1. a-InGaZnO (In:Ga:Zn = 1:4:1), O atom (bonded to 3 Ga at 1.83 to 2.01 Å), defect-free, quenched sample 2: LAK on r²SCAN geometries (remark: such values missed their lab check; a learned potential made the glass) C_Q (e²qQ/h) of ¹⁷O 4.35 MHz